## wurtzite AlN in P63mc, C on N's site next to a vacancy of Al, net spin 0 μB at charge +2 and 1 μB at charge +1
DFT-r2SCAN results
remark: it has rearranged away from the named sites; the same atoms are lower as another defect; one charge is never the lowest (negative U); an unsure charge correction; such values missed their lab check
PL FWHM (0 K, electron capture, initial charge +2): 0.59 eV
emission FWHM at 0 K for hole capture in charge state +1: 0.57 eV

## θ-alumina, substitutional nitrogen on the oxygen site next to substitutional fluorine on the oxygen site, charge +1, spin 1/2, on the O site with 3 Al at a mean 1.83 Å and the O site with 3 Al at a mean 1.79 Å, about C1 symmetry, nucleus: Al with 3 O at 1.75 to 1.79 Å and 1 N at 1.84 Å, 1.84 Å from the atom with the most spin
DFT-HSE06 results
remark: the isotropic part lacks core polarization
smallest-magnitude principal value of the ²⁷Al hyperfine tensor: -31.0 MHz
intermediate-magnitude principal value of the ²⁷Al hyperfine tensor: -32.6 MHz
largest-magnitude principal value of the ²⁷Al hyperfine tensor: -34.1 MHz

## transition state of the gas-phase abstraction Rh(Me-amd)(CO)2 + F → Rh(CH3NC(CH3)NCH2)(CO)2 + HF, doublet path; Me-amd: N,N'-dimethylacetamidinate
ωB97X-D3(BJ) results
absolute value of the imaginary frequency: 1141 cm-1
Rh–F distance for the extra bond between the two reactants: 2.44 angstrom
order of the additional rhodium-fluorine bond between the two reacting species from Mayer analysis: 0.27
Hirshfeld fragment charge (first reactant): 0.39 e
N$_{α}$ − N$_{β}$ on the first reactant fragment: 0.86

## Ru in P63/mmc, randomly placed Sn atoms on Ru sites, 6.2 per 100 lattice sites
DFT-PBEsol results
Fermi-level DOS per atom: 0.82 states/(eV atom)

## otherwise clean InAs(001)-β2(2×4) surface, reaction AsH3(g) + CH3* → AsH2* + CH4(g) (exchange with a surface group; the molecule's H atom bonds to the surface group's C atom, and the rest of the molecule stays on the surface) at a surface In atom at the trench's edge, H adsorbed on a neighbouring As atom, 2.96 nm² slab cell
r2SCAN+rVV10 results
ZPE contribution to the surface reaction barrier E$_{a}$, referenced to the adsorbed reactant: -0.07 eV
change in the transition-state energy on including ZPE, versus separated reactants: -0.02 eV
change in the pre-reaction adsorption energy on including ZPE: 0.05 eV
zero-point vibrational contribution to the energy of reaction, from isolated reactants to isolated products: 0.08 eV

## a-In-Zn-O (cation ratio In:Zn = 5:1), Zn atom (bonded to 4 O; to 5 O without the defect; 3.75 Å from the defect) at interstitial H (charge -1; as a hydroxyl; nearest metals Zn at 2.2 Å, In at 2.4 Å, In at 2.5 Å, In at 2.7 Å and In at 3.1 Å)
LAK on r2SCAN geometries results
remark: such values missed their lab check; a learned potential made the glass; the structure isn't a minimum in HSE06; it may ionize in a larger cell; metals trap two of the electrons, and in HSE06 such forms are almost never as stable as charge +1; includes a lasting rearrangement of the glass
zinc-67 quadrupolar coupling C_Q: 19.2 MHz

## free sheet of graphene, one impact of a neutral 25 eV Ar atom, 0 K slab, normal-incidence trajectory whose line lies 0.76 Å and 0.86 Å from two C atoms at the top, taken at the projectile's force maximum
r2SCAN+rVV10 on r2SCAN geometries results
remark: not checked against measurements; one trajectory, not a mean
E$_{pot}$ relative to the resting slab plus the isolated projectile: 13.37 eV

## Ir in Fm-3m, cleavage through a sheet of Mn on Ir sites in the (111) plane, 3.91 Mn per nm² or 1 per 4 primitive cells of the plane, neutral cell, cut between atomic planes 2.22 Å apart
PBEsol on rescaled r2SCAN geometries results
remark: not checked against measurements
relaxed work of separation W$_{sep}$ (both surfaces combined): 5.43 J m⁻²